Computed values

r2SCAN+rVV10 run on PrIrBr (space group P-3m1) finished: cell volume per atom = 28.3 Å^3/atom
r2SCAN+rVV10 run on MgZnS2(100) slab (space group P-4m2) (remark: from the mean of two faces 0.7 eV apart) finished: electron affinity (semilocal DFT) = 3.34 eV, semilocal IP = 6.56 eV